DFT results

* hexagonal ReB2 (space group P63/mmc), P substituting for B, 1 in 16: DFT (PBEsol) density of states within about 0.4 eV of the Fermi level 0.171 states/eV per atom
* D0a Cu3Al, Zn atom occupying an Al lattice site (Zn_{Al}), 25% Zn-doped: DFT (PBE) density of states within about 0.4 eV of the Fermi level 0.316 states/eV per atom